First-principles data

formula	space group	case	functional	calculated band gap [eV]
K3Sc3Se2STe3	Cm	-0.8% uniaxial strain along [100]	TASK	1.67